| Formula | System | Theory | Remark | Result |
|---|---|---|---|---|
| surface reaction CCHCHCHCHC_ads → CCHCHCCHC_ads + H_ads on single-crystal Ru(0001) | - | optB88-vdW//rev-vdW-DF2 | not checked against measurements | reaction energy for separately adsorbed reactants and products -0.17 eV |
| reaction TaH* → Ta* + H* on N-terminated ε-TaN(10-11) | - | optB88-vdW//rev-vdW-DF2 | this method puts whole depositions too far uphill | reaction energy for separately adsorbed reactants and products 0.17 eV |
| cleavage of fluorine from surface-bound SiF2I, with SiFI and F both staying adsorbed, on tetragonal WSi2(112) terminated by silicon | - | RPBE//rev-vdW-DF2 | not checked against measurements | reaction energy for separately adsorbed reactants and products -0.12 eV |
| otherwise H-covered 4H-SiC(11-20) | reaction SiH3* → SiH2* + H* (decomposition of an adsorbed fragment; the group's H moves to a surface C atom that is bonded to its site) at two bonded surface atoms (Si-SiH3 and bare C), 1.07 nm² cell | ωB97M-V//r²SCAN+rVV10 | not checked against measurements | ΔE_rxn -0.63 eV |
| surface reaction CH3CCH2_ads → CH3CCH_ads + H_ads on single-crystal W(110) | - | rev-vdW-DF2 | not checked against measurements | reaction energy for separately adsorbed reactants and products -1.36 eV |
| surface reaction CH3C(C)CH_ads → CH3C(C)C_ads + H_ads on single-crystal Ir(111) | - | optB88-vdW//rev-vdW-DF2 | not checked against measurements | reaction energy for separately adsorbed reactants and products 0.40 eV |
| the reaction SiH2Cl2* → SiHCl2* + H* on Si/Ti-terminated C54-TiSi2(131) (axes a < b < c) | - | r²SCAN+rVV10//rev-vdW-DF2 | not checked against measurements | reaction energy for separately adsorbed reactants and products -0.48 eV |
| Ta(CH3)3Cl2 + SiI3 → Ta(CH3)3Cl + SiClI3 reaction with all species adsorbed on Si-terminated TaSi2(10-12) | - | r²SCAN+rVV10//rev-vdW-DF2 | this method puts whole depositions too far uphill | reaction energy for separately adsorbed reactants and products 1.20 eV |
| hydroxylated α-Al2O3(0001), with 15.3 bridging OH per nm² | reaction O-SiMe3* + Al2Me6 → O-Al2Me5* + SiMe4 (inhibitor's displacement; following O-H* + SiMe3(NMe2) → O-SiMe3* + HNMe2; the grafted Si is bonded to one O of the surface), 1.37 nm² cell | rev-vdW-DF2//r²SCAN+rVV10 | not checked against measurements; other bonds change too | reaction energy from separated reactants to separated products -0.67 eV; reaction energy to the adsorbed product state, referenced to the separated reactants, before desorption -1.20 eV; E_des of the gaseous product 0.52 eV |
| the reaction cyclo[CCHCHCHCH]* → CHCHCHCHC* on N/Ti-terminated TiN(100) | - | RPBE//rev-vdW-DF2 | not checked against measurements | reaction energy for separately adsorbed reactants and products 1.42 eV |
| Al(CH3)2* + MoF6* → Al(CH3)2F* + MoF5* on Mo(111) | - | rev-vdW-DF2 | this method puts whole depositions too far uphill | reaction energy for separately adsorbed reactants and products -2.92 eV |
| hydrogenated amorphous silicon carbonitride (a-SiCN:H, 39 at.% H, Si36N22C28H54 cell) | reaction Si-CH3 + H2O → Si-OH + CH4 of one molecule with one Si-CH3 bond, at one 1.87 Å bond picked for a low transition state, with the attacked Si bonded to 2 N and 2 C, and the leaving C to 3 H and 1 Si at angles of 109°, 110° and 114° to the bond | r²SCAN+rVV10 | this method missed its lab check on reaction energies; the glass is a bond-switching model | overall reaction energy from the separated molecule and glass to the reacted glass and gaseous by-product (negative if exothermic) -1.48 eV |
| surface step Ta(CH3)3Cl2* + H* ⟶ Ta(CH3)3Cl* + HCl* on Al3Ta(110) terminated by Al | - | optB88-vdW//rev-vdW-DF2 | this method puts whole depositions too far uphill; an adsorbed state has a lower form, perhaps behind a barrier | reaction energy for separately adsorbed reactants and products -0.30 eV |
| amorphous Si3N4 with 4.3 NH2 and 4.3 NH per 100 Å² of surface | reaction [CH3O3S]* + Ru(tmm)(CO)3 → [CH3O3S]Ru(tmm)(CO)2* + CO (Ru(tmm)(CO)3 = tricarbonyl(trimethylenemethane)ruthenium) at a full inhibitor layer of methanesulfonic acid (bound by MeSO3H + NH2* → CH3SO3* + NH3; 3.4 per nm²), 1.16 nm² cell | r²SCAN+rVV10 | not checked against measurements; its edge-sharing tetrahedra may be unusually reactive; one patch of a glass that a learned potential made; the slab has a lower form | energy of the adsorbed products relative to the separated reactants 0.97 eV; reaction energy from the separated reactants to the separated products 1.14 eV |
| a-SiO2 with an OH site density of 4.1 sites/nm² | reaction [C4H9O3P]H* + MoF6 → [C4H9O3P]MoF5* + HF at a full inhibitor layer of butylphosphonic acid (bound by BuPO3H2 + OH* → PC4H10O3* + H2O; 3.4 per nm²), 1.45 nm² cell | HSE06-D3(BJ)//r²SCAN+rVV10 | not checked against measurements; one patch of a glass that a learned potential made; the slab has a lower form | reaction energy from the separated reactants to the separated products 0.36 eV |
| CHNH2* → CHNH* + H* on Al/Rh-terminated RhAl(110) | - | optB88-vdW//rev-vdW-DF2 | not checked against measurements | reaction energy for separately adsorbed reactants and products -0.34 eV |